DFT results

binary-encounter-Bethe (BEB) theory on Hartree-Fock orbitals with an ωB97M-V threshold predicts that gaseous TiHCl2 (name: dichlorohydridotitanium) (remark: not checked against measurements; Hartree-Fock's electronic state may differ from DFT's) has a total electron-impact ionization cross section at 70 eV of 9.79 Å², a total electron-impact ionization cross section at 100 eV of 9.46 Å², a total electron-impact ionization cross section at 200 eV of 7.45 Å², a total electron-impact ionization cross section at 500 eV of 4.35 Å² and a total electron-impact ionization cross section at 1000 eV of 2.63 Å².

binary-encounter-Bethe (BEB) theory on Hartree-Fock orbitals with an ωB97M-V threshold predicts that gaseous SnH(NMe2) (name: (dimethylamido)hydridotin) (remark: not checked against measurements) has a total electron-impact ionization cross section at 70 eV of 12.5 Å², a total electron-impact ionization cross section at 100 eV of 11.9 Å², a total electron-impact ionization cross section at 200 eV of 9.08 Å², a total electron-impact ionization cross section at 500 eV of 5.18 Å² and a total electron-impact ionization cross section at 1000 eV of 3.11 Å².

binary-encounter-Bethe (BEB) theory on Hartree-Fock orbitals with an ωB97M-V threshold gives gaseous Ir(acac)(CO)2 (name: (acetylacetonato)dicarbonyliridium) (remark: not checked against measurements; Hartree-Fock's electronic state may differ from DFT's) a total electron-impact ionization cross section at 70 eV of 23.7 Å², a total electron-impact ionization cross section at 100 eV of 23.8 Å², a total electron-impact ionization cross section at 200 eV of 19.9 Å², a total electron-impact ionization cross section at 500 eV of 12.2 Å² and a total electron-impact ionization cross section at 1000 eV of 7.50 Å².

binary-encounter-Bethe (BEB) theory on Hartree-Fock orbitals with an ωB97M-V threshold gives gaseous HfH(vinyl)3 (name: hydridotrivinylhafnium) (remark: not checked against measurements; Hartree-Fock's electronic state may differ from DFT's) a total electron-impact ionization cross section at 70 eV of 19.3 Å², a total electron-impact ionization cross section at 100 eV of 18.6 Å², a total electron-impact ionization cross section at 200 eV of 14.5 Å², a total electron-impact ionization cross section at 500 eV of 8.43 Å² and a total electron-impact ionization cross section at 1000 eV of 5.09 Å².

binary-encounter-Bethe (BEB) theory on Hartree-Fock orbitals with an ωB97M-V threshold predicts that gaseous MoOClI (name: chloroiodooxomolybdenum) (remark: not checked against measurements; its ionization threshold is unsure; Hartree-Fock's electronic state may differ from DFT's) has a total electron-impact ionization cross section at 70 eV of 12.9 Å², a total electron-impact ionization cross section at 100 eV of 12.4 Å², a total electron-impact ionization cross section at 200 eV of 9.71 Å², a total electron-impact ionization cross section at 500 eV of 5.67 Å² and a total electron-impact ionization cross section at 1000 eV of 3.43 Å².

binary-encounter-Bethe (BEB) theory on Hartree-Fock orbitals with an ωB97M-V threshold gives gaseous PMe2(SMe) (name: (methanethiolato)dimethylphosphine) (remark: not checked against measurements) a total electron-impact ionization cross section at 70 eV of 16.2 Å², a total electron-impact ionization cross section at 100 eV of 15.4 Å², a total electron-impact ionization cross section at 200 eV of 11.8 Å², a total electron-impact ionization cross section at 500 eV of 6.70 Å² and a total electron-impact ionization cross section at 1000 eV of 4.01 Å².

binary-encounter-Bethe (BEB) theory on Hartree-Fock orbitals with an ωB97M-V threshold predicts that gaseous Pt(CO)2(PF3) (name: dicarbonyl(trifluorophosphine)platinum) (remark: not checked against measurements; Hartree-Fock's electronic state may differ from DFT's) has a total electron-impact ionization cross section at 70 eV of 14.7 Å², a total electron-impact ionization cross section at 100 eV of 15.3 Å², a total electron-impact ionization cross section at 200 eV of 13.4 Å², a total electron-impact ionization cross section at 500 eV of 8.54 Å² and a total electron-impact ionization cross section at 1000 eV of 5.36 Å².

binary-encounter-Bethe (BEB) theory on Hartree-Fock orbitals with an ωB97M-V threshold predicts that gaseous Ta(NEt)I3 (name: (ethylimido)triiodotantalum) (remark: not checked against measurements; Hartree-Fock's electronic state may differ from DFT's) has a total electron-impact ionization cross section at 70 eV of 26.0 Å², a total electron-impact ionization cross section at 100 eV of 24.4 Å², a total electron-impact ionization cross section at 200 eV of 18.4 Å², a total electron-impact ionization cross section at 500 eV of 10.4 Å² and a total electron-impact ionization cross section at 1000 eV of 6.21 Å².

binary-encounter-Bethe (BEB) theory on Hartree-Fock orbitals with an ωB97M-V threshold predicts that gaseous Mn(OAc)2 (name: bis(acetato)manganese) (remark: not checked against measurements; Hartree-Fock's electronic state may differ from DFT's) has a total electron-impact ionization cross section at 70 eV of 15.7 Å², a total electron-impact ionization cross section at 100 eV of 16.2 Å², a total electron-impact ionization cross section at 200 eV of 14.0 Å², a total electron-impact ionization cross section at 500 eV of 8.88 Å² and a total electron-impact ionization cross section at 1000 eV of 5.56 Å².

binary-encounter-Bethe (BEB) theory on Hartree-Fock orbitals with an ωB97M-V threshold predicts that gaseous Ru(NH2)3 (name: triamidoruthenium) (remark: not checked against measurements; Hartree-Fock's electronic state may differ from DFT's) has a total electron-impact ionization cross section at 70 eV of 13.2 Å², a total electron-impact ionization cross section at 100 eV of 13.0 Å², a total electron-impact ionization cross section at 200 eV of 10.6 Å², a total electron-impact ionization cross section at 500 eV of 6.39 Å² and a total electron-impact ionization cross section at 1000 eV of 3.92 Å².

binary-encounter-Bethe (BEB) theory on Hartree-Fock orbitals with an ωB97M-V threshold gives gaseous SeHF (name: fluorohydridoselenium) (remark: not checked against measurements) a total electron-impact ionization cross section at 70 eV of 5.04 Å², a total electron-impact ionization cross section at 100 eV of 4.95 Å², a total electron-impact ionization cross section at 200 eV of 4.01 Å², a total electron-impact ionization cross section at 500 eV of 2.41 Å² and a total electron-impact ionization cross section at 1000 eV of 1.47 Å².

binary-encounter-Bethe (BEB) theory on Hartree-Fock orbitals with an ωB97M-V threshold predicts that gaseous As(NH2)3 (name: triaminoarsine) (remark: not checked against measurements) has a total electron-impact ionization cross section at 70 eV of 11.2 Å², a total electron-impact ionization cross section at 100 eV of 10.9 Å², a total electron-impact ionization cross section at 200 eV of 8.68 Å², a total electron-impact ionization cross section at 500 eV of 5.10 Å² and a total electron-impact ionization cross section at 1000 eV of 3.09 Å².

binary-encounter-Bethe (BEB) theory on Hartree-Fock orbitals with an ωB97M-V threshold predicts that gaseous ZrCp(OH)3 (name: (cyclopentadienyl)trihydroxozirconium) (remark: not checked against measurements; Hartree-Fock's electronic state may differ from DFT's) has a total electron-impact ionization cross section at 70 eV of 19.3 Å², a total electron-impact ionization cross section at 100 eV of 19.3 Å², a total electron-impact ionization cross section at 200 eV of 15.9 Å², a total electron-impact ionization cross section at 500 eV of 9.60 Å² and a total electron-impact ionization cross section at 1000 eV of 5.89 Å².

binary-encounter-Bethe (BEB) theory on Hartree-Fock orbitals with an ωB97M-V threshold gives gaseous CClBr2I (name: dibromochloroiodomethane) (remark: not checked against measurements) a total electron-impact ionization cross section at 70 eV of 17.2 Å², a total electron-impact ionization cross section at 100 eV of 16.1 Å², a total electron-impact ionization cross section at 200 eV of 12.2 Å², a total electron-impact ionization cross section at 500 eV of 6.83 Å² and a total electron-impact ionization cross section at 1000 eV of 4.07 Å².

binary-encounter-Bethe (BEB) theory on Hartree-Fock orbitals with an ωB97M-V threshold gives gaseous SiHBrI2 (name: bromodiiodosilane) (remark: not checked against measurements) a total electron-impact ionization cross section at 70 eV of 16.9 Å², a total electron-impact ionization cross section at 100 eV of 15.5 Å², a total electron-impact ionization cross section at 200 eV of 11.3 Å², a total electron-impact ionization cross section at 500 eV of 6.21 Å² and a total electron-impact ionization cross section at 1000 eV of 3.66 Å².

binary-encounter-Bethe (BEB) theory on Hartree-Fock orbitals with an ωB97M-V threshold predicts that gaseous AlS (name: aluminium monosulfide) (remark: not checked against measurements) has a total electron-impact ionization cross section at 70 eV of 7.96 Å², a total electron-impact ionization cross section at 100 eV of 7.14 Å², a total electron-impact ionization cross section at 200 eV of 5.04 Å², a total electron-impact ionization cross section at 500 eV of 2.71 Å² and a total electron-impact ionization cross section at 1000 eV of 1.58 Å².

binary-encounter-Bethe (BEB) theory on Hartree-Fock orbitals with an ωB97M-V threshold gives gaseous Ge(SMe)4 (name: tetrakis(methanethiolato)germane) (remark: not checked against measurements) a total electron-impact ionization cross section at 70 eV of 29.0 Å², a total electron-impact ionization cross section at 100 eV of 27.5 Å², a total electron-impact ionization cross section at 200 eV of 20.9 Å², a total electron-impact ionization cross section at 500 eV of 11.8 Å² and a total electron-impact ionization cross section at 1000 eV of 7.07 Å².

binary-encounter-Bethe (BEB) theory on Hartree-Fock orbitals with an ωB97M-V threshold predicts that gaseous WO2Br (name: bromodioxotungsten) (remark: not checked against measurements; Hartree-Fock's electronic state may differ from DFT's) has a total electron-impact ionization cross section at 70 eV of 9.69 Å², a total electron-impact ionization cross section at 100 eV of 9.66 Å², a total electron-impact ionization cross section at 200 eV of 7.97 Å², a total electron-impact ionization cross section at 500 eV of 4.84 Å² and a total electron-impact ionization cross section at 1000 eV of 2.98 Å².

binary-encounter-Bethe (BEB) theory on Hartree-Fock orbitals with an ωB97M-V threshold predicts that gaseous Te(iPr) (name: isopropyltellurium) (remark: not checked against measurements; a structure keeps a stray imaginary mode) has a total electron-impact ionization cross section at 70 eV of 13.3 Å², a total electron-impact ionization cross section at 100 eV of 12.5 Å², a total electron-impact ionization cross section at 200 eV of 9.48 Å², a total electron-impact ionization cross section at 500 eV of 5.37 Å² and a total electron-impact ionization cross section at 1000 eV of 3.21 Å².

binary-encounter-Bethe (BEB) theory on Hartree-Fock orbitals with an ωB97M-V threshold gives gaseous NiO (name: nickel monoxide) (remark: not checked against measurements; its ionization threshold is unsure; Hartree-Fock's electronic state may differ from DFT's) a total electron-impact ionization cross section at 70 eV of 4.02 Å², a total electron-impact ionization cross section at 100 eV of 4.13 Å², a total electron-impact ionization cross section at 200 eV of 3.74 Å², a total electron-impact ionization cross section at 500 eV of 2.55 Å² and a total electron-impact ionization cross section at 1000 eV of 1.67 Å².

binary-encounter-Bethe (BEB) theory on Hartree-Fock orbitals with an ωB97M-V threshold predicts that gaseous InH (name: indium monohydride) (remark: not checked against measurements) has a total electron-impact ionization cross section at 70 eV of 5.21 Å², a total electron-impact ionization cross section at 100 eV of 4.90 Å², a total electron-impact ionization cross section at 200 eV of 3.86 Å², a total electron-impact ionization cross section at 500 eV of 2.35 Å² and a total electron-impact ionization cross section at 1000 eV of 1.46 Å².

binary-encounter-Bethe (BEB) theory on Hartree-Fock orbitals with an ωB97M-V threshold predicts that gaseous Ge2H4 (name: digermene) (remark: not checked against measurements) has a total electron-impact ionization cross section at 70 eV of 9.14 Å², a total electron-impact ionization cross section at 100 eV of 8.25 Å², a total electron-impact ionization cross section at 200 eV of 5.88 Å², a total electron-impact ionization cross section at 500 eV of 3.18 Å² and a total electron-impact ionization cross section at 1000 eV of 1.86 Å².

binary-encounter-Bethe (BEB) theory on Hartree-Fock orbitals with an ωB97M-V threshold gives gaseous WO2Me (name: methyldioxotungsten) (remark: not checked against measurements; Hartree-Fock's electronic state may differ from DFT's) a total electron-impact ionization cross section at 70 eV of 9.31 Å², a total electron-impact ionization cross section at 100 eV of 9.39 Å², a total electron-impact ionization cross section at 200 eV of 7.88 Å², a total electron-impact ionization cross section at 500 eV of 4.83 Å² and a total electron-impact ionization cross section at 1000 eV of 2.99 Å².

binary-encounter-Bethe (BEB) theory on Hartree-Fock orbitals with an ωB97M-V threshold gives gaseous ReS3 (name: rhenium trisulfide) (remark: not checked against measurements; its ionization threshold is unsure; Hartree-Fock's electronic state may differ from DFT's) a total electron-impact ionization cross section at 70 eV of 14.3 Å², a total electron-impact ionization cross section at 100 eV of 13.6 Å², a total electron-impact ionization cross section at 200 eV of 10.4 Å², a total electron-impact ionization cross section at 500 eV of 5.92 Å² and a total electron-impact ionization cross section at 1000 eV of 3.55 Å².